Compound, Symmetry, Method, Electrical resistivity at 300 K [μΩ-cm]
Hf4ZnGa, I422, r2SCAN meta-GGA, 62.7